First-principles data

When BaSrPI in R3m is calculated with r2SCAN+rVV10, the enthalpy of formation is -1.69 eV/atom.
When La3Mg2Zn in P4/mmm is calculated with r2SCAN, the enthalpy of formation is -0.19 eV/atom.
We ran r2SCAN+rVV10 on Ti3OsSe8 in C2/m and found that its enthalpy of formation is -0.97 eV/atom.
When NiIrS4 in P21/c is calculated with r2SCAN, the enthalpy of formation is -0.40 eV/atom.
We ran r2SCAN+rVV10 on Cs3Gd2Cl9 in P-3m1 and found that its enthalpy of formation is -2.58 eV/atom.
When Mg2ScTa3N6 in C2/m is calculated with r2SCAN, the enthalpy of formation is -1.43 eV/atom.
When Ti4VS8 in R-3m is calculated with r2SCAN, the enthalpy of formation is -1.52 eV/atom.
We ran r2SCAN on NbV5Ru4 in P4/mmm and found that its enthalpy of formation is -0.27 eV/atom.
We ran r2SCAN+rVV10 on C2H3K2O5P in P21/c and found that its enthalpy of formation is -1.53 eV/atom.
We ran r2SCAN+U on Ni2MnSbO6 in P1 and found that its enthalpy of formation is -1.57 eV/atom.
When Ba3Bi2CdO9 in P-3m1 is calculated with r2SCAN, the enthalpy of formation is -1.94 eV/atom.
When TlAgTcBr6 in P312 is calculated with r2SCAN+rVV10, the enthalpy of formation is -0.60 eV/atom.
We ran r2SCAN on terbium niobate in C2/c and found that its enthalpy of formation is -3.48 eV/atom.
When FrK5Br6 in C2/m is calculated with r2SCAN+rVV10, the enthalpy of formation is -1.96 eV/atom.
We ran r2SCAN on Na2Cd(SO4)2·2H2O in P21/c and found that its enthalpy of formation is -1.55 eV/atom.
We ran r2SCAN on Sc4Rh2PdAg in R-3m and found that its enthalpy of formation is -0.80 eV/atom.
When Rb3Au3Sb2 in R-3m is calculated with r2SCAN+rVV10, the enthalpy of formation is -0.51 eV/atom.
When ScMn2C2 in Fddd is calculated with r2SCAN, the enthalpy of formation is -0.25 eV/atom.
When Rb2SrAs2O7 in C2/c is calculated with r2SCAN, the enthalpy of formation is -2.05 eV/atom.
We ran r2SCAN+rVV10 on Fr2TiTe3 in Cmcm and found that its enthalpy of formation is -1.11 eV/atom.
When Ba2NiIrGa6 in R-3m is calculated with r2SCAN, the enthalpy of formation is -0.52 eV/atom.
We ran r2SCAN on Li3CdSi in Cmcm and found that its enthalpy of formation is -0.27 eV/atom.
We ran r2SCAN+rVV10 on C6H15NO2 in P-1 and found that its enthalpy of formation is -0.39 eV/atom.
When La3MnAl3Si2 in P-62m is calculated with r2SCAN, the enthalpy of formation is -0.59 eV/atom.